Calculated properties

Within SevenNet-l3i5 (machine-learned potential), WCu$_{12}$ in Im-3, no. 204 is found to have a second-order elastic constant C$_{11}$ of 228.0 GPa, a second-order elastic constant C$_{12}$ of 109.6 GPa and a second-order elastic constant C$_{44}$ of -25.88 GPa.
Within PET-MAD-S 1.6 (machine-learned potential), In$_{2}$B$_{3}$P$_{2}$Sb$_{3}$ in R3m, no. 160 is found to have a second-order elastic constant C$_{11}$ of 118.0 GPa, a second-order elastic constant C$_{12}$ of 40.32 GPa, a second-order elastic constant C$_{13}$ of 21.55 GPa, a second-order elastic constant C$_{33}$ of 54.58 GPa and a second-order elastic constant C$_{44}$ of -6.56 GPa.
Within SevenNet-0 (machine-learned potential), Pb$_{2}$BeSTe$_{2}$ in I4/mmm, no. 139 is found to have a second-order elastic constant C$_{11}$ of 30.81 GPa, a second-order elastic constant C$_{12}$ of 9.47 GPa, a second-order elastic constant C$_{13}$ of -0.76 GPa, a second-order elastic constant C$_{33}$ of 49.93 GPa and a second-order elastic constant C$_{44}$ of -0.21 GPa.
Within SevenNet-l3i5+D3(BJ) (machine-learned potential), Zn$_{3}$SiS$_{2}$F$_{6}$ in P-3m1, no. 164 is found to have a second-order elastic constant C$_{11}$ of 69.78 GPa, a second-order elastic constant C$_{12}$ of 75.07 GPa, a second-order elastic constant C$_{13}$ of 13.26 GPa, a second-order elastic constant C$_{33}$ of 32.57 GPa and a second-order elastic constant C$_{44}$ of -6.43 GPa.
Within PBEsol, TaPdAg in I4mm, no. 107 (remark: doubtful: the cell is unstable against strain in DFT) is found to have a second-order elastic constant C$_{11}$ of 206.2 GPa, a second-order elastic constant C$_{12}$ of 236.2 GPa, a second-order elastic constant C$_{13}$ of 156.2 GPa, a second-order elastic constant C$_{33}$ of 308.4 GPa and a second-order elastic constant C$_{44}$ of 91.10 GPa.
Within MACE-MPA-0 (machine-learned potential), Zr$_{8}$Rh in I4/mmm, no. 139 is found to have a second-order elastic constant C$_{11}$ of 63.54 GPa, a second-order elastic constant C$_{12}$ of 129.1 GPa, a second-order elastic constant C$_{13}$ of 77.80 GPa, a second-order elastic constant C$_{33}$ of 110.0 GPa and a second-order elastic constant C$_{44}$ of 32.95 GPa.
As$_{4}$GeS$_{8}$ in F-43m, no. 216 was studied in PET-OMat-S (machine-learned potential), where its second-order elastic constant C$_{11}$ equals 35.25 GPa, its second-order elastic constant C$_{12}$ equals 38.75 GPa and its second-order elastic constant C$_{44}$ equals 9.93 GPa.
Within r2SCAN, TaSTe in F-43m, no. 216 (remark: doubtful: the cell is unstable against strain in DFT) is found to have a second-order elastic constant C$_{11}$ of 14.09 GPa, a second-order elastic constant C$_{12}$ of 68.44 GPa and a second-order elastic constant C$_{44}$ of -13.96 GPa.
Pu$_{2}$Fe in P-62m, no. 189 was studied in PET-OMat-S (machine-learned potential), where its second-order elastic constant C$_{11}$ equals 35.28 GPa, its second-order elastic constant C$_{12}$ equals 42.20 GPa, its second-order elastic constant C$_{13}$ equals 37.72 GPa, its second-order elastic constant C$_{33}$ equals 53.62 GPa and its second-order elastic constant C$_{44}$ equals 5.36 GPa.
LuFeNO in P4/mmm was studied in r2SCAN, where its second-order elastic constant C$_{11}$ equals 250.1 GPa, its second-order elastic constant C$_{12}$ equals 83.20 GPa, its second-order elastic constant C$_{13}$ equals 108.4 GPa, its second-order elastic constant C$_{33}$ equals 479.8 GPa and its maximum atom-resolved spin moment equals 3.515 μB.
Within PET-OMat-S (machine-learned potential), Ag$_{3}$Mn$_{3}$VS$_{8}$ in R-3m, no. 166 is found to have a second-order elastic constant C$_{11}$ of 90.76 GPa, a second-order elastic constant C$_{12}$ of 31.50 GPa, a second-order elastic constant C$_{13}$ of 47.52 GPa, a second-order elastic constant C$_{33}$ of 85.63 GPa and a second-order elastic constant C$_{44}$ of -0.40 GPa.
Within PET-MAD-S 1.6+D3(BJ) (machine-learned potential), fcc Ar is found to have a second-order elastic constant C$_{11}$ of 3.33 GPa, a second-order elastic constant C$_{12}$ of 3.17 GPa and a second-order elastic constant C$_{44}$ of 1.66 GPa. In the lab, Ar (Fm-3m) shows a C11 of 4.24 GPa (fcc, 10 K), a C12 of 1.83 GPa (solid, single crystal, extrapolated to 0 K) and a C44 of 2.25 GPa (fcc, 10 K).
Within PBEsol, Zr2MnIn in P4/mmm is found to have a second-order elastic constant C$_{11}$ of 224.2 GPa, a second-order elastic constant C$_{12}$ of 63.42 GPa, a second-order elastic constant C$_{13}$ of 103.6 GPa, a second-order elastic constant C$_{33}$ of 123.2 GPa, a Voigt-Reuss-Hill Poisson ratio ν$_{VRH}$ of 0.359 and an aggregate compressional wave velocity V$_{P}$ of 4.653 km s⁻¹.
ScRhH$_{6}$ in R-3m, no. 166 (keeping the YRhH$_{6}$ lattice) was studied in PBEsol, where its second-order elastic constant C$_{11}$ equals 114.9 GPa, its second-order elastic constant C$_{12}$ equals 26.48 GPa, its second-order elastic constant C$_{13}$ equals 28.26 GPa, its second-order elastic constant C$_{33}$ equals 114.4 GPa and its second-order elastic constant C$_{44}$ equals -1.84 GPa.
Within MACE-MPA-0 (machine-learned potential), Ni$_{11}$Si$_{5}$ in Pm-3m, no. 221 is found to have a second-order elastic constant C$_{11}$ of 189.8 GPa, a second-order elastic constant C$_{12}$ of 207.9 GPa and a second-order elastic constant C$_{44}$ of 113.4 GPa.
Pd$_{2}$Sn$_{3}$Pb in Pn-3m, no. 224 was studied in PET-OMat-S (machine-learned potential), where its second-order elastic constant C$_{11}$ equals 68.10 GPa, its second-order elastic constant C$_{12}$ equals 59.89 GPa and its second-order elastic constant C$_{44}$ equals -1.29 GPa.
HfMn2As2 in I4/mmm was studied in SevenNet-0 (machine-learned potential) (remark: doubtful: it relaxed to a cell whose proportions differ from the given one's by over 8%), where its second-order elastic constant C$_{11}$ equals 178.3 GPa, its second-order elastic constant C$_{12}$ equals 229.7 GPa, its second-order elastic constant C$_{13}$ equals 137.8 GPa, its second-order elastic constant C$_{33}$ equals 137.2 GPa and its second-order elastic constant C$_{44}$ equals -65.61 GPa.
TaAs in P6$_{3}$/mmc, no. 194 was studied in LDA (remark: doubtful: the cell is unstable against strain in DFT), where its second-order elastic constant C$_{11}$ equals 172.4 GPa, its second-order elastic constant C$_{12}$ equals 205.3 GPa, its second-order elastic constant C$_{13}$ equals 31.46 GPa, its second-order elastic constant C$_{33}$ equals 399.6 GPa and its second-order elastic constant C$_{44}$ equals 6.01 GPa.
Pb$_{2}$CdSeO$_{6}$ in Fm-3m, no. 225 was studied in HSE06 (remark: doubtful: the cell is unstable against strain in DFT), where its second-order elastic constant C$_{11}$ equals 230.3 GPa, its second-order elastic constant C$_{12}$ equals 95.28 GPa and its second-order elastic constant C$_{44}$ equals -108.4 GPa.
Within SevenNet-l3i5 (machine-learned potential), Au in I4/mmm, no. 139 is found to have a second-order elastic constant C$_{11}$ of 111.5 GPa, a second-order elastic constant C$_{12}$ of 120.3 GPa, a second-order elastic constant C$_{13}$ of 121.7 GPa, a second-order elastic constant C$_{33}$ of 217.9 GPa and a second-order elastic constant C$_{44}$ of 22.10 GPa.
InAgSe$_{2}$ in P-42$_{1}$m, no. 113 (keeping the YAgSe$_{2}$ lattice) was studied in PBEsol, where its second-order elastic constant C$_{11}$ equals 65.36 GPa, its second-order elastic constant C$_{12}$ equals 49.63 GPa, its second-order elastic constant C$_{13}$ equals 42.38 GPa, its second-order elastic constant C$_{33}$ equals 55.62 GPa and its second-order elastic constant C$_{44}$ equals -0.97 GPa.
Within PET-OMAD-S (machine-learned potential), RhTi$_{7}$ in Fm-3m, no. 225 is found to have a second-order elastic constant C$_{11}$ of 71.65 GPa, a second-order elastic constant C$_{12}$ of 147.8 GPa and a second-order elastic constant C$_{44}$ of 23.81 GPa.
Within MACE-MPA-0 (machine-learned potential), Ba$_{3}$CaSi$_{2}$O$_{9}$ in P-3m1, no. 164 is found to have a second-order elastic constant C$_{11}$ of 156.7 GPa, a second-order elastic constant C$_{12}$ of 89.04 GPa, a second-order elastic constant C$_{13}$ of 67.69 GPa, a second-order elastic constant C$_{33}$ of 214.4 GPa and a second-order elastic constant C$_{44}$ of 20.45 GPa.
Ag$_{2}$PtF$_{6}$ in P-3m1, no. 164 was studied in SCAN (remark: doubtful: the cell is unstable against strain in DFT), where its second-order elastic constant C$_{11}$ equals 94.02 GPa, its second-order elastic constant C$_{12}$ equals 64.31 GPa, its second-order elastic constant C$_{13}$ equals 51.99 GPa, its second-order elastic constant C$_{33}$ equals 61.87 GPa and its second-order elastic constant C$_{44}$ equals 1.27 GPa.